Calculated properties

1. LaAsI6 (R3): rev-vdW-DF2 (remark: doubtful: it includes the strain energy of another functional's geometry) formation energy referenced to the R-3 phases of LaI3 and AsI3 17.40 meV/atom